DFT results

PBEsol+SOC run on hexagonal Pd₂Si finished: theoretical Eg = 0.00 eV [lab value: band gap = 0 eV (a metal, no gap)]
HISS run on rhombohedral ordered Sn₀.₂Ge₀.₁Si₀.₇ in #160 finished: theoretical Eg = 0.82 eV
PBEsol run on orthorhombic Mn-Sn compound Mn₅Sn in #65, on the lattice of Mn5Ge finished: theoretical Eg = 0.00 eV
HISS run on Ga5AlN6 in Cmmm, -1% biaxial strain in the (001) plane finished: theoretical Eg = 2.59 eV